1. C2GaNb3 in #194, silicon-for-gallium substitution, 1 of 8 replaced: DFT (PBEsol) ΔE_sub 0.07 eV
2. Hf2NiSi3 in Fmmm, Sn substituting for Si (site 1 of 2), 1 in 18: r2SCAN+SOC (remark: doubtful: it includes the strain energy of another functional's geometry) ΔE_sub 2.28 eV
3. GaInN6Sc4 in #6, carbon-for-nitrogen substitution (next to 1 In and 5 Sc), 1 of 12 replaced: hybrid DFT (HSE06) (remark: doubtful: it includes the strain energy of another functional's geometry) ΔE_sub 4.29 eV
4. Ni2PdPtSi2 in #99, cobalt-for-nickel substitution, 1 of 8 replaced: SevenNet-l3i5 (machine-learned potential) ΔE_sub 0.04 eV
5. PtSb2Zr6 in #157, indium-for-antimony substitution, 1 of 12 replaced: MS-B86bl (remark: doubtful: it includes the strain energy of another functional's geometry) ΔE_sub 1.45 eV
6. CaGe2O5 in #55, copper-for-germanium substitution (5-fold site), 1 of 8 replaced: DFT (r2SCAN) ΔE_sub 5.04 eV
7. ZrIn2Al in I4/mmm, Si substituting for Al, 1 in 9: DFT (r2SCAN) ΔE_sub 0.10 eV
8. MgF2 in Pbcn, Bi substituting for Mg, 1 in 8: DFT (PBEsol) ΔE_sub 6.91 eV
9. As3Ir in #204, lead-for-arsenic substitution, 1 of 24 replaced: DFT (r2SCAN) ΔE_sub 1.86 eV
10. Ag8Ba3Ga3 in #2, lanthanum-for-barium substitution (17-fold site), 1 of 6 replaced: DFT (r2SCAN) ΔE_sub -0.64 eV
11. AlNTi in #119, vanadium-for-titanium substitution, 1 of 10 replaced: DFT (PBEsol) ΔE_sub 0.56 eV
12. TiSi4C5 in Imm2, N substituting for C (next to 4 Si), 1 in 25: DFT (r2SCAN) ΔE_sub -0.84 eV
13. F6ScW in #225, niobium-for-tungsten substitution, 1 of 4 replaced: DFT (PBEsol) (remark: doubtful: a missing or small moment may come from starting with too little spin, or none) ΔE_sub -3.68 eV
14. Ba2Cu2SSe2 in #12, nickel-for-copper substitution, 1 of 8 replaced: DFT-LDA (remark: doubtful: it includes the strain energy of another functional's geometry) ΔE_sub 1.01 eV
15. cubic Laves phase Co2Zr, yttrium-for-zirconium substitution, 1 of 8 replaced: hybrid DFT (HSE06) (remark: doubtful: it includes the strain energy of another functional's geometry) ΔE_sub 0.62 eV
16. GaMnRh6 in #47, silicon-for-gallium substitution, 1 of 4 replaced: DFT (r2SCAN) (remark: doubtful: it includes the strain energy of another functional's geometry) ΔE_sub -0.23 eV
17. Hf2Ti2GeSi7 in C2, Al substituting for Ge, 1 in 4: rev-vdW-DF2 (remark: doubtful: it includes the strain energy of another functional's geometry) ΔE_sub 0.07 eV
18. BrHOSr in #12, fluorine-for-oxygen substitution, 1 of 8 replaced: hybrid DFT (HSE06) ΔE_sub 2.88 eV
19. Cu2O4Y in #88, lutetium-for-yttrium substitution, 1 of 4 replaced: DFT (PBEsol) ΔE_sub 0.23 eV
20. Pt2Se3Te3Ti in #156, bromine-for-tellurium substitution (site 3 of 3), 1 of 12 replaced: rVV10 ΔE_sub -0.04 eV
21. Cd4HgO5 in C2/m, Cl substituting for O (next to 6 Cd), 1 in 15: DFT-LDA (remark: doubtful: it includes the strain energy of another functional's geometry) ΔE_sub 0.96 eV
22. Hg3Se4Tl2 in #15, magnesium-for-thallium substitution, 1 of 8 replaced: DFT (PBEsol) ΔE_sub -0.40 eV
23. HgZn2Se3 in Cc, Cd substituting for Hg, 1 in 6: hybrid DFT (HSE06) ΔE_sub -0.90 eV
24. ScHfPt4Al2 in P-6m2, Zr substituting for Hf, 1 in 4: SOGGA ΔE_sub 0.05 eV